DFT results

According to r2SCAN+rVV10 with HSE06 band edges, the BaSnO3(110)/AgGaS2(101) interface, fit 2 has a ΔEv (BaSnO3 relative to AgGaS2) of -1.98 eV and a ΔEc (BaSnO3 relative to AgGaS2) of -1.67 eV.

At the r2SCAN+rVV10 with HSE06 band edges level, Cu3Al(001) on a MgBr2(0001) substrate, fit 2 (remark: this method failed a lab check: a barrier's change between two metals on one substrate) shows an n-type Schottky barrier height of 1.86 eV and a p-type Schottky barrier height of 3.60 eV.

At the r2SCAN+rVV10 with HSE06 band edges level, the InAs(110)/MoO3(100) interface, fit 2 shows a ΔEv (InAs relative to MoO3) of 1.99 eV and a ΔEc (InAs relative to MoO3) of -0.923 eV.

According to r2SCAN+rVV10 with HSE06 band edges, the WS2(0001)/GaSe(0001) [P6_3/mmc] interface has a ΔEv (WS2 relative to GaSe) of -0.116 eV and a ΔEc (WS2 relative to GaSe) of -0.405 eV.

According to r2SCAN+rVV10, 1L SnSe contacted by RuAl(110) (remark: the sheet didn't stay whole) has an unrelaxed work of adhesion of 3.01 J m⁻², an interlayer distance of 2.21 Å, a work function Φ of the contact of 4.86 eV and a sheet-induced vacuum level shift of -0.518 eV.

At the r2SCAN+rVV10 level, the NaBr(100)/Te(10-10) interface shows an ideal work of separation of 0.192 J m⁻², a minimum interfacial distance of 3.54 Å and an interface dipole Δ of -0.0729 eV.

According to r2SCAN+rVV10 with HSE06 band edges, I-4 ZnIn2Se4(100) on I-42m Cu2CdSnS4(001) has a ΔEv (ZnIn2Se4 relative to Cu2CdSnS4) of -1.65 eV and a ΔEc (ZnIn2Se4 relative to Cu2CdSnS4) of -0.903 eV.

According to r2SCAN+rVV10 with HSE06 band edges, Co2Si(100) on a CuAlTe2(110) substrate (remark: this method failed a lab check: a barrier's change between two metals on one substrate) has an n-type Schottky barrier height of 1.63 eV and a p-type Schottky barrier height of 0.482 eV.